{"compound": "AgGa(S0.104Se0.896)2", "space_group": "I-42d", "system": "random solid solution", "method": "HSE06", "calculated band gap [eV]": 1.47}
{"compound": "Mo2.25V0.75Ge", "space_group": "Pm-3n", "system": "random solid solution", "method": "r2SCAN", "volume per atom [Å³ per atom]": 14.6}
{"compound": "Sr2CaIrO6", "space_group": "P21/c", "system": "(10-1) surface, ending in O over O, from the bulk band edges", "method": "r2SCAN", "VBM depth below vacuum [eV]": 5.26}
{"compound": "zinc blende GaAs", "system": "O–Se defect pair (O(As)–Se(As))", "method": "HSE06", "complex binding energy for p-type limit, E_F = E_v (positive means attraction) [eV]": -0.16}